Calculated properties

* W-Cu-Pt-Ni compound W2Cu5Pt7Ni2 in I-42m: r2SCAN (remark: doubtful: it includes the strain energy of another functional's geometry) energy of mixing from WPt6Ni and WCu6Ni in the P4/mmm structure -78.28 meV/atom